Calculations on a neutral Te-on-W antisite (Te_{W}) in tungsten titanium molybdenum telluride (W2TiMoTe8) (P1) (24-atom supercell, elemental reference states) with PET-OMAD-S (machine-learned potential) (remark: doubtful: it includes the strain energy of another functional's geometry) yield a formation energy of 2.06 eV.
Calculations on a neutral N vacancy (site 6 of 8) in Sc2In3Ga3N8 (Cm) (32-atom cell, from the pure elements) with AM05 (remark: doubtful: it includes the strain energy of another functional's geometry) yield a formation energy of 2.30 eV.
With PET-OMAD-S (machine-learned potential), we obtain for a neutral Sn-on-Hf antisite (Sn_{Hf}) in SnHfS2Te2 (P-3m1) (24-atom supercell, elemental reference states) (remark: doubtful: it includes the strain energy of another functional's geometry) a formation energy of 2.85 eV.
Calculations on a neutral Ga-on-P antisite (Ga_{P}) (next to 4 Al) in indium gallium aluminum phosphide (In2GaAl4P7) (Imm2) (28-atom supercell, elemental reference states) with TM (remark: doubtful: it includes the strain energy of another functional's geometry) yield a formation energy of 3.52 eV.